{"compound": "ordered TaW₀.₈Mo₀.₂", "space_group": "P4/mmm", "system": "[110] axis strained uniaxially by +3%", "method": "TASK", "DOS near EF (about ±0.2 eV) [states/eV per atom]": 0.630}
{"compound": "Ni₄B", "space_group": "R3̄m", "method": "SevenNet-0 (machine-learned potential)", "B0 [GPa]": 169}
{"compound": "PbSnZn₂As₂Sb₂", "space_group": "Ama2", "method": "DFT (PBEsol)", "computed VBM–CBM gap [eV]": 0.0}
{"compound": "Ru₂MoTi", "space_group": "P4/mmm", "method": "WC", "remark": "doubtful: the average over energy may be far from the value at the Fermi level itself, and can even change the other way", "DOS near EF (about ±0.2 eV) [states/eV per atom]": 0.749}
{"compound": "Si₆C₅Sn", "space_group": "P3m1", "system": "at a pressure of 1.5 GPa", "method": "v2-sregTM", "computed VBM–CBM gap [eV]": 0.0}
{"compound": "C8H8N2O2", "space_group": "C2/c", "system": "at 1.5 GPa", "method": "r2SCAN+D4", "effective mass of electrons [m0]": 1.72}
{"compound": "Ga5NPAs3", "space_group": "P1", "system": "Cm order with 42% unlike pairs", "method": "r2SCAN0", "computed VBM–CBM gap [eV]": 1.5}
{"compound": "HfMnRhCo", "space_group": "F-43m", "method": "r2SCAN+SOC", "magnetization M [μ_B/atom]": 1.3}
{"compound": "ZrPbO₃", "space_group": "P2₁/m", "system": "[010] axis strained uniaxially by +2.4%", "method": "HSE06+BSE", "n(589 nm) with excitonic effects": 2.632, "measured": "unstrained ZrPbO3 (Pbam): refractive index = 2.18 (at 589 nm, middle principal value)"}
{"compound": "MgCu4Sn", "space_group": "F-43m", "system": "-0.75% uniaxial strain along [001]", "method": "r2SCAN meta-GGA", "cell volume per atom [Å³ per atom]": 14}
{"compound": "VAu₃SSe₃", "space_group": "R3m", "method": "HSE12s", "cell volume per atom [Å³ per atom]": 27}
{"compound": "HgCu₂SiS₂TeSe", "space_group": "P1", "system": "under biaxial strain of -3% in the (001) plane", "method": "r2SCANh", "computed lowest direct bandgap [eV]": 1.321}
{"compound": "Dy₄SiSe₃", "space_group": "I4/mmm", "method": "DFT (PBEsol)", "remark": "doubtful: the run may have ended in a false, metastable or unconverged electronic or spin state", "DOS near EF (about ±0.2 eV) [states/eV per atom]": 3.901, "spin polarization near the Fermi level [%]": -95.43, "maximum spin magnetic moment on a single atom [Bohr magnetons]": 4.653}
{"compound": "Mo₂VHfN₄", "space_group": "P3m1", "system": "under biaxial strain of +1% in the (0001) plane", "method": "r2SCAN-L", "remark": "doubtful: the average over energy may be far from the value at the Fermi level itself, and can even change the other way", "DOS near EF (about ±0.2 eV) [states/eV per atom]": 0.478}
{"compound": "Pd₄ZrHf₂Ge₂Si₂", "space_group": "Immm", "method": "HSE06 hybrid DFT", "DOS near EF (about ±0.4 eV) [states/eV per atom]": 0.222}
{"compound": "LiO₂I", "space_group": "P4₂/ncm", "method": "SevenNet-l3i5+D3(BJ) (machine-learned potential)", "cell volume per atom [Å³ per atom]": 14}